Formula  Case  Functional  d$_{min}$(Al–Cl) [Å]  Longest Al–Cl bond [Å]  Al–O bond length to the surface [Å]  Perpendicular height above the outermost heavy atom of the adsorbate-free substrate [Å]
low-quartz SiO$_2$(0001), bare, siloxane-terminated  Al atom (bonded to 3 Cl, and to O of the surface) of intact adsorbed AlCl3, adsorbed at a surface density of 0.70 × 10¹⁴ per cm²  r2SCAN+rVV10  2.09  2.10  2.06  2.2